PET-MAD-S 1.6 (machine-learned potential) gives Zr3InC (space group C2/m) an average volume per atom of 19.3 Å³ per atom. EAM (force field) predicts that Co2Cu3Al2 (space group R3m) has an average volume per atom of 12.9 Å³ per atom.